Simulation summary

When MnCdS2 [Pmn21] is calculated with SevenNet-l3i5 (machine-learned potential), the formation energy per atom is -0.60 eV/atom.
We ran hybrid DFT (HSE06) on the neutral tin vacancy in SnSi4C5 [P3m1] (40-atom simulation cell) (remark: doubtful: the moment doesn't fit the electron count, so bands are partly filled on this k-mesh) and found that its calculated energy gap between occupied and unoccupied states is 0.000 eV, its M_tot per cell is 1.5 μB and its largest local magnetic moment (spin contribution) is 0.383 μB.
We ran r2SCAN+SOC on B substituting for C (site 4 of 4) in Sn2Si3C4Ge [Cm] (1 in 12) and found that its density of states within about 0.4 eV of the Fermi energy is 0.066 states/eV per atom.
We ran DFT (PBEsol) on the (11-20) surface of GaAlAs2 [P3m1] (10.0 Å film) and found that its calculated Eg (direct) is 1.480 eV.
Experiment gives Ge (Fd-3m) a surface energy of 1.06 J/m² ({111} implied). When the (001) facet of simple cubic Ge (8.1 Å thick film) is calculated with MACE-MPA-0 (machine-learned potential), the surface energy per unit area is 0.40 J m-2.
When tellurium at the selenium position in a sheet of GeSe (1-in-18 replacement) is calculated with DFT (PBE), the ionization potential (IP) is 4.50 eV.
We ran DFT (PBEsol) on InAlK2Te4 [I-42m] and found that its hole effective mass mh* harmonically averaged over directions is 0.593 m₀, its Voigt–Reuss–Hill shear modulus is 12.28 GPa, its polycrystalline Young's modulus (Hill) is 30.57 GPa, its frequency of the highest optical mode at Γ in the computed cell is 296.6 cm^-1, its energy relative to the composition-weighted average of KInTe2 and KAlTe2 in their I4/mcm forms is 2.679 meV atom⁻¹ and its polycrystalline Poisson's ratio ν (Hill average) is 0.245.
When the (001) facet of rutile OsO2 (8.0 Å thick film) is calculated with MACE-MPA-0 (machine-learned potential), the surface energy per unit area is 1.98 J m-2.